Calculated properties

Q: What does harmonic transition-state theory on rev-vdW-DF2 give for the elementary step CHCH(O)CHC* + * → CCHCH(C)O* + H* on Ru(0001) (remark: this method missed its lab check on barriers)?
A: The log10 of the forward rate coefficient in s⁻¹ at 200 °C is 10.5, the log10 of the forward rate coefficient in s⁻¹ at 300 °C is 11.0, the log10 of the forward rate coefficient in s⁻¹ at 400 °C is 11.4 and the log₁₀(k_−1/s⁻¹), reverse step, per site with θ = 1 for each reacting adsorbate, T = 300 °C is 7.9.

Task: estimate the harmonic transition-state theory on rev-vdW-DF2 result for decomposition of chemisorbed SiH into hydrogen and silicon adatoms on Mo(110) pre-covered with 14.3 silicon atoms per nm² (1.12 nm² cell) (remark: this method missed its lab check on clean surfaces' barriers; the surface itself rearranges).
Answer: log10 of the forward rate coefficient in s⁻¹ at 200 °C 9.7, log10 of the forward rate coefficient in s⁻¹ at 300 °C 10.2 and log10 of the forward rate coefficient in s⁻¹ at 400 °C 10.6

Task: estimate the harmonic transition-state theory on r2SCAN+rVV10//rev-vdW-DF2 result for the reaction Ir(acac)* → Ir(CH3C(O)CC(CH3)O)* + H* on Ir(111) (acac: acetylacetonate) (remark: the same calculation in rev-vdW-DF2 missed its lab check on barriers).
Answer: log10 of the forward rate coefficient in s⁻¹ at 200 °C 4.9, log10 of the forward rate coefficient in s⁻¹ at 300 °C 6.4, log10 of the forward rate coefficient in s⁻¹ at 400 °C 7.5 and log₁₀(k_−1/s⁻¹), reverse step, per site with θ = 1 for each reacting adsorbate, T = 300 °C 3.3

Task: estimate the harmonic transition-state theory on r2SCAN+rVV10//rev-vdW-DF2 result for the formation of CH3* and SiF3* from SiF3CH3* on (10-11)-oriented hexagonal MoSi2 with a terminating Si layer (remark: the same calculation in rev-vdW-DF2 missed its lab check on barriers).
Answer: log10 of the forward rate coefficient in s⁻¹ at 200 °C -9.6, log10 of the forward rate coefficient in s⁻¹ at 300 °C -5.9, log10 of the forward rate coefficient in s⁻¹ at 400 °C -3.3, log₁₀(k_−1/s⁻¹), reverse step, per site with θ = 1 for each reacting adsorbate, T = 300 °C -8.6 and log10 of the reactive uptake coefficient per gas-surface collision at T = 300 °C -18.7

Q: What does harmonic transition-state theory on rev-vdW-DF2 give for the elementary step CH3C(O)O* + * → CH3CO* + O* on Rh(111) (remark: this method missed its lab check on barriers)?
A: The log10 of the forward rate coefficient in s⁻¹ at 200 °C is 0.9, the log10 of the forward rate coefficient in s⁻¹ at 300 °C is 2.8, the log10 of the forward rate coefficient in s⁻¹ at 400 °C is 4.2 and the log₁₀(k_−1/s⁻¹), reverse step, per site with θ = 1 for each reacting adsorbate, T = 300 °C is 4.6.

Q: What does harmonic transition-state theory on optB88-vdW//rev-vdW-DF2 give for the elementary step CH3N(C)CH2CH2N(CH2)CH3* → CH3N(C)CH2CH2N(CH)CH3* + H* at the Al/Co-terminated (110) surface of CoAl (remark: the same calculation in rev-vdW-DF2 missed its lab check on barriers)?
A: The log10 of the forward rate coefficient in s⁻¹ at 200 °C is 11.3, the log10 of the forward rate coefficient in s⁻¹ at 300 °C is 11.7, the log10 of the forward rate coefficient in s⁻¹ at 400 °C is 11.9 and the log₁₀(k_−1/s⁻¹), reverse step, per site with θ = 1 for each reacting adsorbate, T = 300 °C is 7.2.

Task: estimate the harmonic transition-state theory on optB88-vdW//rev-vdW-DF2 result for the reaction SiHCH3* → CH3* + SiH* on Ni(111) (remark: the same calculation in rev-vdW-DF2 missed its lab check on barriers).
Answer: log10 of the forward rate coefficient in s⁻¹ at 200 °C 1.9, log10 of the forward rate coefficient in s⁻¹ at 300 °C 3.7, log10 of the forward rate coefficient in s⁻¹ at 400 °C 5.0 and log₁₀(k_−1/s⁻¹), reverse step, per site with θ = 1 for each reacting adsorbate, T = 300 °C 8.1

Task: estimate the harmonic transition-state theory on rev-vdW-DF2 result for the reaction C2H4* → 2 CH2* on Si-terminated C54-TiSi2(111) (remark: this method missed its lab check on barriers).
Answer: log10 of the forward rate coefficient in s⁻¹ at 200 °C 0.6, log10 of the forward rate coefficient in s⁻¹ at 300 °C 2.9, log10 of the forward rate coefficient in s⁻¹ at 400 °C 4.5, log₁₀(k_−1/s⁻¹), reverse step, per site with θ = 1 for each reacting adsorbate, T = 300 °C 4.4 and log10 of the reactive uptake coefficient per gas-surface collision at T = 300 °C -7.1